First-principles data

| formula | case | method | remark | binding energy (positive if bound) relative to 2 separate atoms of interstitial H 4.9 Å into the GaN (Fermi level at the CBM of GaN) [eV] |
|---|---|---|---|---|
| N vacancy decorated with 2 H atoms in the interfacial region of Si3N4 on the polar faces of GaN | depth 6.0 Å in the GaN, N-polar (000-1) face against Si3N4, interface 2 | HSE | one site in one model; not checked against measurements | 2.99 |